r2SCAN gives Ti(CO3)2 in P21/c a hole polaron level above the VBM of 2.13 eV and a self-trapped hole (STH) binding energy of 0.83 eV. r2SCAN predicts that Ga5AgSe4S4 in #111 has a hole polaron level above the VBM of 0.18 eV and a self-trapped hole (STH) binding energy of 0.07 eV.